First-principles data

ZrV2Te6 [C2/m, No. 12], 2D sheet, 1-layer slab / rVV10 / formation enthalpy: -0.30 eV per atom
Ca2CdAsSb [Cmc2_1, No. 36] / TPSS / formation enthalpy: -0.91 eV per atom
MgHgTe2 [P3m1] / DFT (PBEsol) / formation enthalpy: -0.48 eV per atom
MgPtGa3 [I4mm, No. 107] / DFT (PBEsol) / formation enthalpy: -0.42 eV per atom